Computed values

transition-state theory on rev-vdW-DF2//r2SCAN+rVV10 run on amorphous HfO₂ with 6.7 OH/nm², reaction HfCl4 → HfCl3* + Cl* at a full inhibitor layer of octylphosphonic acid (bound by OctPO3H2 + OH* → PC8H17O3* + H* + H2O; 5.0 per nm²), 1.19 nm² cell, gas at 10 Pa (remark: not checked against measurements; from a constrained structure, not a true saddle; one patch of a glass that a learned potential made; the final products' energy is unknown; the reference layer relaxed to a lower form; with estimated vibrations) finished: log10(r_net / s⁻¹) per site at 150 °C, competing reactions neglected = -45.0, log10(r_net / s⁻¹) per site at 250 °C, competing reactions neglected = -36.7, log10(r_net / s⁻¹) per site at 350 °C, competing reactions neglected = -31.1
transition-state theory on optB88-vdW//r2SCAN+rVV10 run on W(110) (clean surface), reaction Mo(cht)(CO)3 → Mo(cht)(CO)2* + CO* (Mo(cht)(CO)3 = tricarbonyl(cycloheptatriene)molybdenum) at a full inhibitor layer of ethanol (bound by EtOH → C2H5O* + ½ H2; 6.7 per nm²), 1.48 nm² cell, gas at 10 Pa (remark: not checked against measurements; a higher saddle may lie on the way; a spectator ligand has slipped on or left its metal; from a constrained structure, not a true saddle; other bonds change too; the inhibitors move aside, over an unknown barrier; the top is only an upper limit; the top may be a constrained point on the way into the layer; with estimated vibrations) finished: log10(r_net / s⁻¹) per site at 150 °C, competing reactions neglected = -32.1, log10(r_net / s⁻¹) per site at 250 °C, competing reactions neglected = -26.9, log10(r_net / s⁻¹) per site at 350 °C, competing reactions neglected = -23.3
transition-state theory on optB88-vdW//r2SCAN+rVV10 run on clean TiN (100) facet, reaction [C5H7N2]* + Mo(CO)6 → [C5H7N2]Mo(CO)5* + CO at a full inhibitor layer of 1,3-dimethylimidazol-2-ylidene (bound by IMe → C5H7N2* + ½ H2; 3.4 per nm²), 1.78 nm² cell, gas at 10 Pa (remark: not checked against measurements; from a constrained structure, not a true saddle; its electronic state is in doubt; the adsorbed precursor is ionized, so this holds only at about one per cell; with estimated vibrations) finished: log10 of the first-order rate constant for reaction of the adsorbed species, in s⁻¹, at 250 °C = -22.4
transition-state theory on HSE06-D3(BJ)//r2SCAN+rVV10 run on hydroxylated SiO₂(101) in the α-cristobalite phase with 4.9 single (Q³) silanol sites per nm², tetrakis(ethylmethylamido)hafnium adsorbed, 1.63 nm² cell, gas at 10 Pa (remark: not checked against measurements) finished: base-10 logarithm of the equilibrium fractional coverage of the intact adsorbate at 250 °C, without reactions = -4.9